Simulation summary

YMn2Si2 (space group I4/mmm), Mo_Mn center, 1 in 10 | PBEsol | cell parameter a 3.847 angstrom | c 10.37 angstrom | avg. dopant–NN distance (4 neighbors) 2.458 angstrom | change in cell volume per atom 1.483 %
Ti8Ge4AlSnPb2 (space group C2/m) | HSE12 (remark: doubtful: it relaxed to a cell whose proportions differ from the given one's by over 8%) | average volume per atom 19.0 Å³ per atom
ordered Cd0.4Zn0.6S0.8Se0.2(100) surface (space group Imm2), 3.9 Å film | MACE-MPA-0+D3(BJ) (machine-learned potential) | surface energy σ 0.48 J/m²
ordered In0.625Ga0.375As (space group Pmm2), P_As center (site 1 of 6), 1 in 16 | r2SCAN (remark: doubtful) | ΔE_sub 0.00 eV
Hf5Te4 (space group I4/m), Ag_Hf center (13-fold site), 1 in 15 | r2SCAN | density of states N(E) averaged over approximately EF ± 0.4 eV 0.574 states/eV per atom
NbMo3 (space group P4/mmm), neutral Vac_Nb center, 32-atom cell, Nb-rich | PET-OMat-S (machine-learned potential) | formation energy E_f 4.01 eV
scheelite-type CsTcO4(001) surface (space group I4_1/a), 13.9 Å film | LDA | electron affinity χ 3.93 eV
Na2ZrSe3 (space group C2/m), (010) surface, 6.0 Å film | PBEsol | surface energy σ 0.88 J/m²
IrNi4, (100) thin film, about 8 Å thick ({310} on the underlying cubic axes), with Fe for the outermost Ni | r2SCAN (remark: doubtful) | electron work function 4.47 eV
Zr4CuC2N (space group R-3m), neutral Vac_Zr center (3-fold site), 32-atom cell, from the pure elements | r2SCAN+D3(BJ)-ATM | formation energy E_f 4.39 eV
Sc4As2PSe (space group P4/mmm) | HSEsol | density of states N(E) averaged over approximately EF ± 0.4 eV 0.183 states/eV per atom | Hill-averaged shear modulus GH 69.75 GPa | VRH-averaged elastic modulus E 170.4 GPa | energy relative to the composition-weighted average of Sc4As3Se and Sc4P3Se in their Pm-3m forms 5.990 meV atom⁻¹ | ν (Hill average) 0.222 | longitudinal sound velocity vl (polycrystalline) 6.427 km s⁻¹
Co2PdNi2(101) surface (space group I4/mmm), 10.0 Å film | r2SCAN | surface energy σ 2.21 J/m²